Within DFT-r2SCAN, CaHfO₆SrZr [F4̄3m, No. 216] (remark: doubtful) is found to have a hole conductivity effective mass (directional harmonic mean) of 1.269 m0. Within GLLB-SC, InNaTe₂ [I4/mcm, No. 140] (at 1 gigapascals) is found to have a hole conductivity effective mass (directional harmonic mean) of 0.528 m0.